Simulation summary

r²SCAN run on Sc2Rh5ZnB2 [P4/mbm] finished: a-axis length = 9.270 angstrom, lattice parameter c = 3.044 angstrom
GGA-PBEsol run on distrontium stannate [Cmce], Cu(Sn) center, 1-in-4 replacement finished: cell spin magnetic moment = 1 μ_B, maximum local spin moment = 0.416 μ_B
HSE run on BiAsS3 [Pnma] finished: volume per atom = 25.5 A^3/atom
r2SCAN+SOC run on Nb3Au [P4/mmm], Cd(Au) center, 1-in-8 replacement finished: density of states N(E) averaged over approximately EF ± 0.4 eV = 0.852 states/eV per atom
HSE run on ZrAgZn2 [Fm-3m], (110)-oriented surface, t_film = 11.3 Å finished: density of states N(E) averaged over approximately EF ± 0.2 eV = 0.418 states/eV per atom
LDA run on KNa2VSe4, (100) film, about 11 Å thick (on the ordered crystal's own axes), with Te for the outermost Se finished: computed lowest direct band-gap energy E_dir = 0.585 eV
AM05 run on LaRhPdSi2 [I-4m2], (100)-oriented surface, t_film = 4.1 Å finished: density of states N(E) averaged over approximately EF ± 0.2 eV = 0.864 states/eV per atom
PBEsol+DMFT run on inverse trirutile Cr2WO6 [P42/mnm], (100)-oriented surface, t_film = 4.6 Å (remark: not the ground state) finished: max. long-lived d moment (PM state) = 2.868 μ_B, maximum instantaneous local moment of a d shell = 3.019 μ_B
HSEsol run on Ga3Al3B2P8 [R3m] finished: computed width of the largest electronic gap close to EF = 1.491 eV, computed gap between the highest occupied and lowest unoccupied levels = 1.491 eV
r2SCAN+SOC run on Cs2MgBr4 [I4/mmm] finished: harmonic mean of the directional hole effective masses = 1.704 m0
r²SCAN run on Ca3Ni4In4, (001) slab, ~8 Å thick, indexed on the ordered crystal's axes, outermost In replaced by Tl finished: density of states N(E) averaged over approximately EF ± 0.2 eV = 0.688 states/eV per atom
HSE run on AgAl5 [P4/mmm], Va(Al)× center (site 3 of 3), 24-atom host supercell, Al-rich regime (remark: doubtful: it includes the strain energy of another functional's geometry) finished: formation energy E_f = 0.59 eV
r2SCAN+D3(BJ)-ATM run on 4Hb-tantalum disulphide, Br(S) center (site 1 of 2), 1-in-24 replacement finished: density of states N(E) averaged over approximately EF ± 0.4 eV = 0.536 states/eV per atom
r²SCAN run on Sc2TiZnN [P2/m], Al substituting for Zn, 1 in 6 finished: energy of substitution = -0.50 eV
HSE run on Pt3Ag5 [R-3m], Cu(Ag) center (site 1 of 3), 1-in-20 replacement finished: density of states N(E) averaged over approximately EF ± 0.4 eV = 0.299 states/eV per atom
PET-OMAD-S (machine-learned potential) run on Mg5La6Ag [Cmmm] (remark: doubtful: it relaxed to a cell whose proportions differ from the given one's by over 8%) finished: formation enthalpy = -0.17 eV per atom
GGA-PBEsol run on LaZrPd2, (110) slab, ~7 Å thick, indexed on the ordered crystal's axes, outermost La replaced by Sc finished: work function = 3.73 eV
HSE run on Ba3Ca3AsP5 [R3] finished: bulk modulus B = 46 GPa
optB88-vdW run on CsLaSTe [R3m], (11-20)-oriented surface, t_film = 6.7 Å (remark: doubtful: it includes the strain energy of another functional's geometry) finished: γ_surf = 0.61 J/m^2
HISS run on half-Heusler HfRuSb finished: density of states N(E) averaged over approximately EF ± 0.2 eV = 0.905 states/eV per atom, mean magnitude of the group velocity on the Fermi surface = 3.903 10⁵ m/s
GGA-PBEsol run on Ti4C3O [Cmmm] finished: density of states N(E) averaged over approximately EF ± 0.4 eV = 0.316 states/eV per atom
vdW-DF2 run on BaWFeP2 [I-4m2], (100) surface, 5.8 Å film finished: γ_surf = 1.15 J/m^2
r²SCAN run on La4N2O [R-3m], (11-20)-oriented surface, t_film = 5.4 Å finished: γ_surf = 0.92 J/m^2
r²SCAN run on Hf4Rh3Zn [I4/mmm], Ni(Rh) center (14-fold site), 1-in-12 replacement finished: a-axis length = 4.615 angstrom, lattice parameter c = 13.12 angstrom, average of the 14 shortest interatomic distances from the doping site = 3.023 angstrom, per-atom volume change ΔV/V0 = -0.683 %